formula & symmetry & method & wavenumber of the lowest-lying optical phonon at the Brillouin zone centre (negative if imaginary) [1/cm] \\
\hline
Sc3Co2Ga & P4/mmm & SevenNet-l3i5 (machine-learned potential) & 51.10 \\
HfTiSe2Te2 & P3m1 & HSE06+D3(BJ) & 32.74 \\
Y4C2SbP & P-6m2 & PET-OMat-S (machine-learned potential) & 50.20 \\
Ti2W5 & R-3m & PET-OMAD-S (machine-learned potential) & 114.3 \\